When NaSnCl<sub>3</sub> (R3c, no. 161) is calculated with r2SCAN meta-GGA, the net magnetization is 0.0 μB per atom.
We ran r2SCAN, at 300 K with vibrations on ScCoC<sub>2</sub> (P4/nmm, no. 129) and found that its equilibrium volume at 300 K (r2SCAN + phonons) is 10.11 Å3/atom.
We ran GGA-PBEsol on a Ti<sub>4</sub>In<sub>2</sub>CN(0001) slab (P-3m1, no. 164) and found that its surface energy γ is 2.0 J/m².
When Ba<sub>2</sub>SbBr (Fd-3m, no. 227) (temperature: 300) is calculated with Boltzmann equation in PET-MAD, on a structure that the potential relaxed and DFT didn't, the coherence (tunnelling) conductivity normalised to total κ<sub>L</sub> at 300 K (BTE, MLIP force constants) is 14.00 %, the four-phonon scattering fraction for heat-carrying phonons at 300 K (BTE, MLIP) is 15.0 %, the thermal-conductivity-weighted median phonon mean free path at 300 K from the BTE with a machine-learning interatomic potential is 50.9 nm, the lattice thermal conductivity along the a axis at 300 K from the Boltzmann transport equation with a machine learning interatomic potential is 0.75 W/m-K, the MLIP-based phonon thermal conductivity in the b direction at 300 K from Boltzmann transport theory is 0.75 W/m-K and the lattice thermal conductivity κ<sub>L</sub> in the c direction at 300 K from the phonon BTE with a machine learning interatomic potential is 0.75 W/m-K.
We ran r2SCAN meta-GGA on Ba2CeO4 (Pbam) and found that its bulk modulus K is 94 GPa.
When Sc<sub>4</sub>Hf<sub>3</sub>O<sub>12</sub> (P-1, no. 2) is calculated with r2SCAN meta-GGA, the cell volume per atom is 12 Å3/atom.
We ran r2SCAN meta-GGA on Al<sub>5</sub>Nb<sub>3</sub>O<sub>12</sub> (P6<sub>3</sub>/m, no. 176) and found that its ΔE<sub>f</sub> is -3.0 eV atom⁻¹.
When MgRu<sub>2</sub>B<sub>2</sub> (P4/mbm, no. 127) is calculated with GGA-PBEsol, the shear modulus G is 108 GPa and the elastic modulus (E) is 281 GPa.
When Cd<sub>4</sub>SeS<sub>3</sub> (I-42m, no. 121) is calculated with a photodiode's simulation (drift-diffusion, with HSE06's gap and AMSET on r2SCAN's bands), the photodiode f<sub>3dB</sub> is 35.43 GHz, the bandwidth-efficiency product is 35.07 GHz, the saturation current density J<sub>sat</sub> is 6012.6 A/cm² and the quantum efficiency at a wavelength of 405 nm is 99 %.
When a (010) slab of (NO)(BF<sub>4</sub>) (P2<sub>1</sub>2<sub>1</sub>2<sub>1</sub>, no. 19) is calculated with r2SCAN+rVV10, the surface energy γ is 0.2 J/m².
When zinc-blende MgSe (temperature: 300) is calculated with r2SCAN meta-GGA, the lattice thermal conductivity along the c axis at 300 K (BTE, r2SCAN) is 26.85 W/m-K.
We ran r2SCAN+rVV10 on BaHgGeS4 (Ama2) and found that its calculated density is 4.83 g cm⁻³ and its cohesive energy (E<sub>coh</sub>) is 3.81 eV atom⁻¹.
When Y<sub>2</sub>Ni<sub>2</sub>O<sub>7</sub> (Fd-3m, no. 227) is calculated with r2SCAN+U, the cell volume per atom is 11 Å3/atom.
We ran r2SCAN meta-GGA on BiNi6O8 (Fm-3m) and found that its maximum on-site magnetic moment is 1.59 μB, its J<sub>s</sub> is 0.06 T, its abs((N_↑ − N_↓)/(N_↑ + N_↓)) at E<sub>F</sub> is 64 % and its FM stabilisation energy against the most favourable competing order is -132.1 meV per magnetic atom.
When Li<sub>2</sub>CrO<sub>3</sub> (C2/m, no. 12) is calculated with r2SCAN+U, the maximum on-site magnetic moment is 1.69 μB, the J<sub>s</sub> is 0.00 T and the FM stabilisation energy against the most favourable competing order is -14 meV per magnetic atom.
We ran HSE06+D3 on ScSb<sub>3</sub>Te<sub>6</sub> (R-3m, no. 166) and found that its ΔE<sub>f</sub> is -0.4 eV atom⁻¹.
In the lab, (SF3)(BF4) (phase not stated) shows a formation enthalpy of -2025 kJ/mol, or -2.332 eV/atom (298 K). We ran optB86b-vdW on (SF<sub>3</sub>)(BF<sub>4</sub>) (Pnma, no. 62) and found that its ΔE<sub>f</sub> is -2.3 eV atom⁻¹.
Measurements on ThP (Fm-3m) find a formation enthalpy of -83.2 kcal/mol (single crystal, 298 K). When NaCl-type ThP is calculated with r2SCAN meta-GGA, the ΔE<sub>f</sub> is -1.7 eV atom⁻¹.
When AlSnF<sub>5</sub> (P2<sub>1</sub>, no. 4) is calculated with r2SCAN meta-GGA, the bulk modulus K is 40 GPa.
We ran r2SCAN+rVV10 on CdP<sub>2</sub> (Pna2<sub>1</sub>, no. 33) and found that its shear modulus G is 30 GPa and its elastic modulus (E) is 77 GPa.
We ran r2SCAN+U on Mn<sub>2</sub>FeO<sub>3</sub> (I-4m2, no. 119) (remark: the magnetic order is undecided) and found that its maximum on-site magnetic moment is 3.98 μB and its J<sub>s</sub> is 0.00 T.
When Tl<sub>2</sub>CuZnScTe<sub>4</sub> (R3m, no. 160) (temperature: 600, doping: 19) is calculated with r2SCAN meta-GGA, the N<sub>v</sub>*K* for 10¹⁹ electrons/cm³ at T = 600 K is 2.3, the ratio of the maximum n-type power factor along the best axis to the worst-axis power factor at the same carrier concentration and 600 K is 4.3, the Fermi surface complexity factor at a hole concentration of 10¹⁹ cm⁻³ and 600 K is 1.0, the peak σS² along the most favourable axis relative to σS² along the least favourable axis at equal p-type doping (600 K) is 10.7 and the two-signed Seebeck coefficient at 600 K is 0.0 μV/K.
We ran r2SCAN meta-GGA on NaSrTaWO<sub>6</sub> (P4mm, no. 99) and found that its net magnetization is 0.0 μB per atom.
When D022-TiGa<sub>3</sub> is calculated with r2SCAN, harmonic, the lowest Γ-point optical phonon frequency (r2SCAN, negative if imaginary) is 109 cm⁻¹, the highest optical phonon frequency at the Gamma point calculated with r2SCAN without LO/TO splitting is 278 cm⁻¹, the min. cell-doubling phonon freq. (r2SCAN, imaginary as negative) is 79 cm⁻¹, the most negative vibrational frequency with the r2SCAN meta-GGA (0 if all frequencies are real) is 0 cm⁻¹, the maximum phonon wavenumber at the r2SCAN level is 291 cm⁻¹ and the average phonon frequency (r2SCAN) is 172 cm⁻¹.